Crystal & Space group & Functional & Result \\
\hline
NaBa3NbS6 & R-3c & HSE06 & calculated band gap Eg 1.82 eV \\
RhFe2Sr3O9 & P-3m1, No. 164 & r²SCAN+U & ΔEf -2.14 eV atom⁻¹ \\
PtCoSc2 & P4/mmm, No. 123 & r2SCAN & mean atoms-in-molecules (AIM) charge on Sc 1.57 e; mean atoms-in-molecules (AIM) charge on Co -1.08 e; mean atoms-in-molecules (AIM) charge on Pt -2.06 e \\
CaCr2Se4 & P2/m & r2SCAN & mean atomic volume 22.9 A^3/atom \\